Computed values

HSE06 ΔSCF on r2SCAN+rVV10 geometries gives a surface Zn atom (bonded to 4 O; 1.2 Å below the adsorbate-free surface's top heavy atom; one of 2 alike) beside the adsorbed product of the step OH* + aniline → NHPh* + H2O on hydroxylated wurtzite ZnO(0001), with 5.6 bridging OH per nm² (coverage 0.92 per nm²) (remark: the slab has an unscreened polarization field; the slab's own field lowers the top's lines by roughly 0.2 eV against the substrate's; its calibration, in a metal, may not carry over; the product may have lower forms) a core-level Zn 2p3/2 binding energy (from the vacuum level of the adsorbate-free surface, calibrated to one measured line) of 1024.41 eV.

HSE06 at r2SCAN's lattice gives $\mathrm{N_{Ga}}$ in wurtzite GaN [P6$_{3}$mc] (charge +2, Cs symmetry) a bond length N-N (the shortest at the defect) of 1.284 Å.

PBE0-D3(BJ) predicts that the gas-phase reaction Al(N(CH3)2)2Cl → AlH(N(CH3)2)Cl + CH3NCH2 has a magnitude of the transition state's imaginary frequency of 557 cm-1, a C-H distance in the transition state (breaking bond) of 1.736 Å, a Al-N distance in the transition state (breaking bond) of 1.96 Å and a Al-H distance in the transition state (forming bond) of 1.707 Å.

PBEsol with a finer k-mesh on r2SCAN+rVV10 geometries predicts that the Ta(110)/w-GaN(0001)/Ta(110) capacitor in short circuit (8 cation planes thick, bcc Ta strained to fit the film, single domain) (remark: the same calculation in r2SCAN+rVV10 missed its lab check; an interface reacted; carriers spilled into the film in r2SCAN+rVV10, so barriers and fields reflect a pinned band edge, not the interface; includes any change in the interface's bonding) has a change in the electron barrier on polarization switching (pointing away from the electrode minus toward it) of -1.25 eV.

optB88-vdW//r2SCAN+rVV10 gives Mo(C6H6)2 adsorbed on a full inhibitor layer of aniline (bound by aniline → C6H6N* + ½ H2; 2.0 per nm²), less one molecule per cell, on bare W(110) (1.48 nm² cell) (remark: not checked against measurements; a structure isn't fully relaxed) a molecular adsorption energy (negative if bound) of -3.24 eV.

scalar-relativistic r2SCAN predicts that an isolated pair of neutral B and Ga atoms (lowest electronic state found, spin-unrestricted) has an expectation value of S² (0.35 Å apart) of 0.00, an expectation value of S² (0.4 Å apart) of 0.00, an expectation value of S² (0.45 Å apart) of 0.00, an expectation value of S² (0.5 Å apart) of 0.00, an expectation value of S² (0.6 Å apart) of 2.01 and an expectation value of S² (0.7 Å apart) of 2.01.

ωB97X-D3(BJ) predicts that the reactant complex of the gas-phase ligand exchange SiH3N(CH3)2 + AlI3 → SiH3I + Al(N(CH3)2)I2 (singlet) has a Al-N distance (bond that the reaction forms) of 1.99 Å and a Al-N Mayer bond order (bond that the reaction forms) of 0.63.

r2SCAN + defect scattering theory gives interstitial Al in ScAl [Pm-3m] (remark: not checked against measurements; may not be converged with the cell's size; a host atom left its site as it relaxed; may depend on the cell's size; another form has nearly the same energy) a residual resistivity in the dilute limit of 21.8 μΩ cm per at.%.

r2SCAN+rVV10 gives clean MgO(100) with adsorbed PH$_{3}$ (coverage 0.71 per nm², intact) a deformation energy of the surface of 0.02 eV, a deformation energy of the adsorbate of 0.01 eV, an interaction energy of the deformed adsorbate and surface of -0.37 eV, a nonlocal dispersion term of the adsorption energy of -0.13 eV, a zero-point energy change on adsorption of 0.05 eV and a highest harmonic wavenumber of the adsorbate of 2413 cm-1.

RPBE ΔSCF on r2SCAN+rVV10 geometries predicts that a C atom (bonded to O and W; one of 3 alike) of intact adsorbed W(CO)6 on Ru(0001) surface with a 1/4 ML p(2×2) oxygen adlayer in hcp hollow sites (coverage 0.99 per nm²) (remark: its lab check passed, but had no case like this; at best metastable, as a reacted form is lower) has a core-level C 1s binding energy (from the Fermi level, calibrated to one measured line) of 285.94 eV.

scalar-relativistic r2SCAN predicts that an isolated H⁰–Fe⁰ atom pair (lowest electronic state found, spin-unrestricted) has an expectation value of S² (1.2 Å apart) of 3.78 and an expectation value of S² (1.3 Å apart) of 3.82.

r2SCAN ΔSCF on HSE06 geometries gives a Si atom (bonded to 3 Si at 2.33 to 2.37 Å; 2.3 Å from the defect's centre; 2.6 Å into the Si0.75Ge0.25 from the interface) at a Si vacancy (charge -2; 4.5 Å into the Si0.75Ge0.25 from the interface) in a stack of SiO$_{2}$ on the (110) surface of Si$_{0.75}$Ge$_{0.25}$ constrained in plane to the silicon lattice (remark: atoms' shifts narrowly missed their lab check; one small model of the interface; the frozen core made Si's shifts 12% too large in test molecules) a core-level Si 2p binding-energy shift (relative to the mean line inside the Si0.75Ge0.25 without the defect) of -1.50 eV.

r2SCAN+rVV10//rev-vdW-DF2 gives SiH$_{2}$Cl$_{2}$ on Si-terminated C54 TiSi$_{2}$(111) with 8.8 preadsorbed Si atoms per nm² (1.36 nm² cell) (remark: the same calculation in rev-vdW-DF2 missed its lab check on clean surfaces; an adsorbed state may be short-lived; it binds differently on the clean surface) a change in adsorption energy from the clean surface (positive if weaker) of 0.11 eV.

a collision-limit estimate on r2SCAN-D4//PBE0-D3(BJ) predicts that the gas-phase reaction SnMe3(OSiH3) → SnMe2(OSiH3) + Me (remark: not checked against measurements) has a log10 of an upper bound on the high-pressure rate constant in s⁻¹ (200 °C) of -10.8, a log10 of an upper bound on the high-pressure rate constant in s⁻¹ (300 °C) of -5.8 and a log10 of an upper bound on the high-pressure rate constant in s⁻¹ (400 °C) of -2.2.

HSE06 (relaxed in HSE06) predicts that interstitial hydrogen in amorphous indium gallium oxide (In:Ga = 1:2) (180-atom sample no. 2, Fermi level at the conduction band minimum, against ½H2) (remark: a learned potential made the glass; not checked against measurements) has a formation energy at the most stable site (charge +1) of -0.73 eV, a formation energy at the most stable site (charge -1, counting only the hydride at -1) of 0.72 eV and a formation energy at the most stable site (charge -1, as a hydroxyl beside two trapped electrons) of -0.16 eV.

r2SCAN predicts that Pb at the Σ7 symmetric tilt GB with (321) boundary plane and [$\bar{1}$11] rotation axis in fcc Al (one solute atom per 1.19 nm²) (remark: not checked against measurements) has a free-surface segregation energy from a substitutional site in bulk Al (negative if bound) (solute left where the cleavage finds it) of -1.94 eV.